At the r2SCAN+rVV10 shifted to the HSE06 gap level, trigonal RbSrDyCl6 [No. 163] shows a refractive index n (λ → ∞) of 1.61, an ε∞ of 2.60, a 589 nm refractive index of 1.63, a Δn(λ → ∞) of 0.016, a birefringence Δn at 589 nm of 0.017 and an Abbe no. of 45. At the r²SCAN level, tetragonal RuRhPdPt [No. 99] shows a compression modulus of 259 GPa.